Simulation summary

We ran rev-vdW-DF2 on an interstitial oxygen impurity just beneath the (110) face of rhodium (1.6 oxygen atoms per nm², in the most stable of the sites lying 2.15 to 4.3 Å under the surface) and found that its wavenumber ν̃ of the lowest of three localised oxygen vibrations in a static lattice is 576 cm-1, its frequency ν of the second stiffest of the three localized O modes with the host held fixed is 587 cm-1 and its frequency ν of the stiffest of the three localized O modes with the host held fixed is 616 cm-1. When the transition state for diffusion of O into the Ir(111) surface (the most weakly bound atom of an adsorbed layer of 10.3 O atoms/nm² (6 per cell), with the others left on the surface, between its most stable site on the surface and that up to 2.15 Å deep) is calculated with rev-vdW-DF2 (remark: the saddle leads to a state with a displaced host atom), the lower of the two O vibrational frequencies perpendicular to the path (host atoms fixed) is 499 cm-1 and the ν_⊥(O) (higher of two modes perpendicular to the path, fixed host) is 633 cm-1. We ran rev-vdW-DF2 on interstitial oxygen just below the Al/Co-terminated (110) surface of CoAl (O areal density 1.5 nm⁻², energetically preferred site in the top 2.15 Å of the solid) and found that its wavenumber ν̃ of the lowest of three localised oxygen vibrations in a static lattice is 284 cm-1, its frequency ν of the second stiffest of the three localized O modes with the host held fixed is 394 cm-1 and its frequency ν of the stiffest of the three localized O modes with the host held fixed is 566 cm-1. We ran rev-vdW-DF2 on Si-terminated CoSi2(111) with subsurface interstitial O (O areal density 2.0 nm⁻², energetically preferred site in the top 2.58 Å of the solid) and found that its wavenumber ν̃ of the lowest of three localised oxygen vibrations in a static lattice is 195 cm-1, its frequency ν of the second stiffest of the three localized O modes with the host held fixed is 630 cm-1 and its frequency ν of the stiffest of the three localized O modes with the host held fixed is 708 cm-1. We ran r2SCAN on an additional O atom in a-Ta50N32O18 (single cell, lowest-energy site, Ta neighbors at 2.04, 2.14, 2.15 and 2.28 Å) (remark: a learned potential made the glass) and found that its wavenumber of the lowest of three localised oxygen modes in a rigid host is 321 cm-1, its median of the three oxygen vibration frequencies in the frozen-host approximation is 505 cm-1 and its frequency of the highest of three localized O vibrations with the host held fixed is 607 cm-1. When the transition state for diffusion of O into the Si-terminated C54-TiSi2(111) surface (axes a < b < c, the most weakly bound atom of an adsorbed layer of 10.3 O atoms/nm² (7 per cell), with the others left on the surface, between its most stable site on the surface and that up to 2.15 Å deep) is calculated with rev-vdW-DF2 (remark: the clean surface is partly reconstructed), the lower of the two O vibrational frequencies perpendicular to the path (host atoms fixed) is 515 cm-1 and the ν_⊥(O) (higher of two modes perpendicular to the path, fixed host) is 605 cm-1. We ran r2SCAN on an additional O atom in a-Ti42Si8N50 (in one cell, at the most stable site, with nearby atoms Si 1.61, Ti 1.87, N 2.56 Å away) (remark: a learned potential made the glass) and found that its wavenumber of the lowest of three localised oxygen modes in a rigid host is 278 cm-1, its median of the three oxygen vibration frequencies in the frozen-host approximation is 460 cm-1 and its frequency of the highest of three localized O vibrations with the host held fixed is 831 cm-1. When atomic O on the Al/Sc-terminated Al3Sc(111) surface (the most weakly bound atom of an adsorbed layer of 10.3 O atoms/nm² (9 per cell), with the others left on the surface, most stable site) is calculated with rev-vdW-DF2 (remark: the layer reconstructs the surface, and other reconstructions may be lower), the wavenumber ν̃ of the lowest of three localised oxygen vibrations in a static lattice is 328 cm-1, the frequency ν of the second stiffest of the three localized O modes with the host held fixed is 436 cm-1 and the frequency ν of the stiffest of the three localized O modes with the host held fixed is 660 cm-1. We ran rev-vdW-DF2 on subsurface interstitial O under the Ru(0001) surface (the most weakly bound atom of an adsorbed layer of 5.2 O atoms/nm² (3 per cell), with the others left on the surface, most stable site up to 2.15 Å deep) and found that its wavenumber ν̃ of the lowest of three localised oxygen vibrations in a static lattice is 534 cm-1, its frequency ν of the second stiffest of the three localized O modes with the host held fixed is 553 cm-1 and its frequency ν of the stiffest of the three localized O modes with the host held fixed is 709 cm-1. When an additional O atom in a-WN (single cell, lowest-energy site, W neighbors at 1.99, 2.11, 2.17 and 2.18 Å) is calculated with r2SCAN (remark: a learned potential made the glass), the wavenumber of the lowest of three localised oxygen modes in a rigid host is 397 cm-1, the median of the three oxygen vibration frequencies in the frozen-host approximation is 508 cm-1 and the frequency of the highest of three localized O vibrations with the host held fixed is 628 cm-1. When atomic O on the Si-terminated tetragonal WSi2(112) surface (weakest-bound of 4 O_ads per cell (4.8 nm⁻²), lowest-energy site, the rest coadsorbed) is calculated with rev-vdW-DF2, the wavenumber ν̃ of the lowest of three localised oxygen vibrations in a static lattice is 207 cm-1, the frequency ν of the second stiffest of the three localized O modes with the host held fixed is 534 cm-1 and the frequency ν of the stiffest of the three localized O modes with the host held fixed is 584 cm-1. When an additional O atom in a-W36Si14N50 (in one cell, at the most stable site, with nearby atoms Si 1.63, W 2.02, W 2.21 Å away) is calculated with r2SCAN (remark: a learned potential made the glass), the wavenumber of the lowest of three localised oxygen modes in a rigid host is 340 cm-1, the median of the three oxygen vibration frequencies in the frozen-host approximation is 473 cm-1 and the frequency of the highest of three localized O vibrations with the host held fixed is 818 cm-1.